TaN [P-6m2], Sc migration by the vacancy mechanism, on Ta's site, paired with a vacancy of Ta by PBEsol on r²SCAN geometries (remark: not checked against measurements; activation energies built on it missed their lab check) → migration energy in the (001) plane 3.85 eV, upper bound on the barrier to 3D long-range migration, E_m 4.15 eV, energy of the highest solute–vacancy exchange transition state above the lowest-energy solute–vacancy pair 2.08 eV
diamond cubic Si, Au-Si pair (Au_{Si}–Siᵢ), net spin 1 μB at charge 0 and 0 μB at charge -1, in a metastable form at charge -1 by r2SCAN meta-GGA (remark: it has rearranged away from the named sites; one charge is never the lowest (negative U); one charge would lose its carrier to a band; such barriers missed their lab check, and real ones can be far lower) → classical electron-capture energy barrier from the crossing of the configuration-coordinate curves, initial charge 0 0.01 eV, nonradiative electron capture barrier in the Marcus approximation, charge state 0 before capture 0.01 eV
reactant complex of the gas-phase oxidative addition Cu(acac) + SiH2Cl2 → Cu(SiH2Cl)(acac)Cl, singlet; acac: acetylacetonate by PBE0-D3(BJ)//ωB97X-D3(BJ) (remark: not checked against measurements) → relative enthalpy ΔH at 298 K (isolated reactants taken as zero) -71.1 kJ/mol
Ni [Fm-3m], Sb on Ni's site by RPBE (remark: this method missed its lab check) → isotropic elastic dipole (positive for lattice expansion) 9.9 eV
Cl-terminated Ge(100)-(2×1) (one Cl on each dimer atom) after adsorption of 12.5 O per nm², reaction 1/2 O2(g) → O(surface), 1.28 nm² cell by HSE06//r²SCAN+rVV10 (remark: r2SCAN+rVV10 missed its lab check on metals; a rebuilt layer, which a real surface needn't reach) → average reaction energy from zero to this coverage -2.39 eV, mean energy change of the reaction on going from 6.2 nm⁻² to this coverage -2.50 eV
C dangling bond (backed by three C, a C on a Si site of the top layer) with added S near the interface of SiO2 on the polar faces of 4H-SiC (model 4), 1.1 Å into the 4H-SiC from interface 1, the Si face, (0001), of 4H-SiC against SiO2 by HSE06 hybrid DFT (remark: one site in one model; a lower structure may be missing; a nearby site is lower; a lower state of another sort isn't counted; its depth differs with its charge; this method missed its lab check) → ε(+1/0) − E_VBM, 4H-SiC 0.07 eV
amorphous multicomponent oxide with In, Ga and Zn cations in a mole ratio of 1:1:2, O atom (bonded to 2 Ga and 1 Zn; to 2 Ga without the defect; 3.68 Å from the defect) at interstitial H (charge +1; as a hydroxyl; nearest metals Ga at 2.5 Å, In at 2.7 Å, Zn at 2.7 Å, Zn at 2.7 Å and Zn at 2.9 Å) by HSE06 on r²SCAN geometries (remark: such values missed their lab check; a learned potential made the glass) → ¹⁷O NMR quadrupolar coupling parameter C_Q 5.79 MHz
aqueous-phase rupture of the Zr–N linkage in Zr(OH)₃-NHZr(OH)₃, a molecular model of surface-oxidised zirconium nitride, by HF together with H₃O⁺, 3 further explicit waters, etchant at 1 mol/L, its parts already together, a path on which the metal first binds the new group by ωB97M-V/SMD//B3LYP-D4 (remark: this method missed its lab check; the change with temperature is unreliable; the metal has fewer neighbors than in many solids, so may react far more easily than its film; the metal may hold too few waters; ωB97M-V's barriers on metals are below measured ones; forms with a further bridge, which can be much lower, were left out) → Δ‡G at 80 °C (greatest increase from the reactants or any preceding local minimum) 51.7 kJ/mol, log10(k_Eyring/s⁻¹) per bond at 80 °C with 1 mol/L pre-associated etchant 5.2
Cu [Fm-3m], Ni_Cu + B_i defect complex, 108-site supercell by RPBE on rescaled r²SCAN geometries (remark: not checked against measurements; the lone B has another site of nearly the same energy; only an order of magnitude, with no vibrational entropy) → log₁₀ K_eq for the pairing reaction X + Y ⇌ XY at 100 °C (dilute limit, concentrations normalized per host atom) 6.7, log₁₀ K_eq for the pairing reaction X + Y ⇌ XY at 400 °C (dilute limit, concentrations normalized per host atom) 4.1
alpha-quartz GeO2 [P3121], N on O's site next to interstitial H, charge +1, spin 1/2, about C1 symmetry, nucleus: O with 2 Ge at 1.73 to 1.75 Å, 2.73 Å from the atom with the most spin by r²SCAN on HSE06 geometries → nuclear quadrupole coupling constant of ¹⁷O -7.10 MHz, net unpaired spin inside the atomic Voronoi polyhedron 0.035 electrons
alpha-quartz SiO₂ [P3₂21], Al-Ge pair (AlSi–GeSi), net spin 1 μB at charge 0 and 0 μB at charge -1 by HSE06 hybrid DFT → ΔQ in the one-dimensional configuration coordinate diagram (0/-1) 2.29 amu^½ Å, peak atomic displacement for the 0/-1 charge-state pair 0.16 Å
β-Si3N4(0001) with 6.0 NH2 and 6.0 NH per nm², band of the Si-N stretch of NH2 bonded to Si (mixed with the motion of the slab's own bonds; the lower in wavenumber of 2 such; one mode per cell) at the reacting site after the step N-H* + Hf(NMe2)4 → N-Hf(NMe2)3* + HNMe2, 1.5 nm² cell by GGA-PBEsol (remark: the product may have lower forms) → ⟨d⟩ of the stretching bonds 1.753 Å
wet-etch step in which aqueous OH⁻ breaks the Si-H bond of the silicon model cluster Si(SiH₃)₂(OH)-H, 3 further explicit waters, etchant at 1 mol/L, associative path by ωB97M-V/SMD//B3LYP-D4 (remark: this method missed its lab check) → electronic energy of formation of the first intermediate (adduct) from the isolated reactants -62.5 kJ/mol, INT2 electronic energy relative to infinitely separated reactants (bond broken, new substituent on the central atom) -34.5 kJ/mol, TS3 electronic energy (H transfer, vs. free reactants) -29.7 kJ/mol
2H-MoTe2 [P63/mmc], interstitial Ag by HSE06 hybrid DFT → shortest Ag–Te separation, defect charge +1 2.83 Å, shortest Ag–Te separation, defect charge 0 2.82 Å
reaction Ru(cod)(CO)3* → Ru(CO)3* + cod* on Ru(0001) precovered with 7.5 NH per nm², 1.59 nm² cell, cod: 1,5-cyclooctadiene by optB88-vdW//rev-vdW-DF2 (remark: the same calculation in rev-vdW-DF2 missed its lab check on clean surfaces' barriers; it may split as it lands; the layer has a lower arrangement that the search missed; only an estimate, as no saddle converged) → activation energy from the adsorbed reactant 2.12 eV
TiN [Fm-3m], adsorbed atomic C on the (100) surface, unreconstructed, with the step along [010], on the vicinal (501) surface with terraces 10.5 Å wide, one C per 8.4 Å of step, with C at the step, bonded to 1 N of the step's edge and 1 Ti of the step's edge by GGA-PBEsol (remark: not checked against measurements; the surface rearranges with the guest at the step, so a lower structure may exist) → ΔE vs. lowest-energy terrace site -1.23 eV
amorphous In-Ga-Zn oxide (In:Ga:Zn = 2:1:1), In atom (bonded to 5 O; to 6 O without the defect; 3.51 Å from the defect) at an O vacancy holding one H (charge +1; as H on metal; the missing O was bonded to 3 In; nearest metals In at 1.9 Å, In at 2.1 Å, In at 2.3 Å, In at 3.1 Å and Ga at 3.3 Å) by r2SCAN meta-GGA (remark: not checked against measurements; a learned potential made the glass; without the cell's charged background, about 0.2 eV higher per unit of positive charge; with the core hole its sign may differ) → initial-state indium 1s core-electron binding energy minus its mean value in the film without defects 0.42 eV, initial-state chemical shift of the In 1s XPS binding energy from the same atom's defect-free value 0.04 eV
MFM capacitor at 0 V (ferroelectric: Pca21 ZrO₂ (001), both electrodes: Si-terminated WSi₂ (001)), 8 cation planes thick, tetragonal WSi2 strained to fit the film, abrupt single-domain model, polarization counted from cubic fluorite, polarized from bottom to top, with one O moved from the film's outermost layer into the electrode at the top interface, one per 53 Å², neutral cell, planes counted from the interface that the polarization points away from by r²SCAN+rVV10 (remark: not checked against measurements) → average Bader charge of the cations in cation plane 1 2.55 e, average Bader charge of the cations in cation plane 2 2.68 e, average Bader charge of the cations in cation plane 3 2.68 e, average Bader charge of the cations in cation plane 4 2.68 e, average Bader charge of the cations in cation plane 5 2.68 e, average Bader charge of the cations in cation plane 6 2.68 e
Si₂H₆ on clean GaN(10-10), coverage 1.01 per nm², reacted: split into Si2H4 (on N) and 2 × H (on Ga), 2 Si-H bonds opened by HSE06-D3//r²SCAN+rVV10 (remark: not checked against measurements; other products may be lower) → reactive adsorption energy relative to the gas-phase molecule (negative = exothermic) -4.71 eV
amorphous multicomponent oxide with In, Ga and Zn cations in a mole ratio of 5:1:6, O atom (bonded to 2 In and 1 Zn; 3.15 Å from the defect) at interstitial H (charge -1; as a hydroxyl; nearest metals Zn at 2.4 Å, In at 2.4 Å, Zn at 2.4 Å, In at 2.5 Å and Zn at 2.9 Å) by HSE06 on r²SCAN geometries (remark: such values missed their lab check; a learned potential made the glass; the structure isn't a minimum in HSE06; it may ionize in a larger cell; metals trap two of the electrons, and in HSE06 such forms are almost never as stable as charge +1) → ¹⁷O NMR quadrupolar coupling parameter C_Q 6.07 MHz
F-43m InAs with [Ca_In] = 1.1×10²¹ cm⁻³ (6.25% of In sites), periodic array of neutral dopants, at the undoped r2SCAN+rVV10 lattice, no spin-orbit coupling by HSE06 on r²SCAN geometries (remark: not checked against measurements) → no. of itinerant holes per dopant atom 1, calculated E_g (undoped host) 0.377 eV
amorphous Ga-Zn oxide (Ga:Zn = 2:1), Ga atom (with a share of the trapped electrons; neighbours O at 1.87, 1.90 and 1.96 Å; nearest metal Zn at 2.71 Å; 2.79 Å from the defect) at interstitial H (charge -1; as a hydroxyl; nearest metals Zn at 2.3 Å, Ga at 2.4 Å, Ga at 2.5 Å, Ga at 2.7 Å and Ga at 2.8 Å) by r2SCAN meta-GGA (remark: a learned potential made the glass; metals trap two of the electrons; includes a lasting rearrangement of the glass) → change in atomic-sphere s occupancy Δn_s (same atom, with the defect minus without) 0.13
CH₂CHCHCH₂ bound to the silicon-terminated (10-11) face of hexagonal-phase MoSi₂ by r²SCAN+rVV10//rev-vdW-DF2 (remark: the same calculation in rev-vdW-DF2 missed its lab check) → ΔE_ads (negative for stable adsorption) -1.77 eV, formation energy ΔE_f with respect to gaseous CH₄ and H₂ 3.57 eV
monoclinic ZrO2 [P21/c], Al on Zr's site next to Cl on O's site, charge +1, spin 1/2, on the O site with 3 Zr at a mean 2.09 Å, about C1 symmetry, nucleus: O with 1 Al at 1.97 Å and 3 Zr at 2.18 to 2.60 Å, 2.65 Å from the atom with the most spin by HSE06 hybrid DFT (remark: this charge is never the stable one) → oxygen-17 hyperfine interaction tensor eigenvalue closest to zero -1.06 MHz, principal component of A(¹⁷O) with the second-largest magnitude -1.10 MHz, ¹⁷O principal hyperfine coupling constant (largest in magnitude) -25.9 MHz, A_iso^core(¹⁷O) 6.80 MHz
bulk InSb (F-43m) in which 3.12% of the indium sites are occupied by silicon (impurity density 4.5×10²⁰ cm⁻³), periodic array of neutral dopants, at the undoped r2SCAN+rVV10 lattice, no spin-orbit coupling by HSE06 on r²SCAN geometries (remark: not checked against measurements) → ΔE_VBM (doped minus undoped, host cores aligned) -0.046 eV, spectral weight P_Km(k) of the valence band edge state 98 %, Si contribution to the valence band maximum 0.2 %, conduction-band shift ΔE_c relative to the undoped crystal, aligned at the host cores -0.179 eV, remaining spectral weight at the bottom of the conduction band 89 %, Si contribution to the conduction band minimum 3.2 %
bare α-Al2O3(0001), band of the Si-O stretch of O bonded to three Al and Si (mixed with the symmetric Al-O stretch of O bonded to three Al and Si; one mode per cell) at the reacting site after the step SiMe3(NMe2) → SiMe3* + NMe2*, 1.4 nm² cell by rev-vdW-DF2 (remark: other bonds also changed, which the equation doesn't show; the product may have lower forms) → ⟨d⟩ of the stretching bonds 1.790 Å
(Ca, Ge) co-doped layered hexagonal AlN with 25% Ca and 25% Ge on the cation sites, layers held flat, stress-free, one quasi-random Al24Ca12Ge12N48 cell by r2SCAN meta-GGA (remark: not checked against measurements) → a-axis lattice constant 3.476 Å, c lattice parameter 4.442 Å
a-In-Zn-O (cation ratio In:Zn = 5:1), In atom (bonded to 5 O; 3.75 Å from the defect) at interstitial H (charge -1; as a hydroxyl; nearest metals In at 2.5 Å, In at 2.6 Å, In at 2.6 Å, In at 2.8 Å and In at 2.9 Å) by HSE06 on r²SCAN geometries (remark: such values missed their lab check, which had only other elements; a learned potential made the glass; it may ionize in a larger cell; metals trap two of the electrons, and in HSE06 such forms are almost never as stable as charge +1) → QCC C_Q for In-115 -249 MHz
gas-phase abstraction Rh(acac)3 + CH3 → Rh(CH3C(O)CHC(CH2)O)(acac)2 + CH4, acac: acetylacetonate by transition-state theory with Eckart tunneling on PW6B95-D3(BJ)//ωB97X-D3(BJ) (remark: not checked against measurements) → base-10 logarithm of the limiting high-pressure rate constant k_∞ in cm³ molecule⁻¹ s⁻¹ at 100 °C -16.4, base-10 logarithm of the limiting high-pressure rate constant k_∞ in cm³ molecule⁻¹ s⁻¹ at 200 °C -15.8, base-10 logarithm of the limiting high-pressure rate constant k_∞ in cm³ molecule⁻¹ s⁻¹ at 300 °C -15.3, base-10 logarithm of the limiting high-pressure rate constant k_∞ in cm³ molecule⁻¹ s⁻¹ at 400 °C -14.9
SnO₂ (tetragonal, P42/mnm) with 1.04% Se occupancy of the O site (5.7×10²⁰ cm⁻³), periodic array of neutral dopants, at the undoped r2SCAN lattice, site symmetry m, no spin-orbit coupling by TASK on r²SCAN geometries (remark: the same calculation in HSE06 missed its lab check; another form is close in energy, and other methods may prefer it; other states lie between the host-like edges) → calculated bandgap shift upon doping, measured between the host-like band edges 0.088 eV
reaction Ru(C6H6)(chd)* → Ru(cyclo[CCHCHCHCHCH])(chd)* + H* on Al-terminated RuAl(100) precovered with 22.3 Ru per nm², 1.61 nm² cell, chd: 1,3-cyclohexadiene by r²SCAN+rVV10//rev-vdW-DF2 (remark: the same calculation in rev-vdW-DF2 missed its lab check on clean surfaces' barriers; the surface itself rearranges; may include the slab's own magnetism; an adsorbate's ring lies on the surface, and has nearly left its metal; it may split as it lands; the barrier may be far too high, as the path may not begin at the reactant's lowest pose; the program warned about an electronic state; the search may have missed a lower arrangement of the layer; a lower path, on which other bonds change too, may exist; the barrier may be too low, as DFT didn't follow the whole path) → activation energy from the adsorbed reactant 1.46 eV
w-Al₀.₇₅Y₀.₂₅N(0001) capacitor (Mo(110) electrodes, shorted, V = 0), 8 cation planes thick, ordered alloy with zigzag chains of the rarer cation, bcc Mo strained to fit the film, single domain by PBEsol with a finer k-mesh on r²SCAN+rVV10 geometries (remark: the same calculation in r2SCAN+rVV10 missed its lab check; the electrode is strained by up to 5.1%; an interface reacted; includes any change in the interface's bonding) → Φ_n(P away from electrode) − Φ_n(P toward electrode) -0.68 eV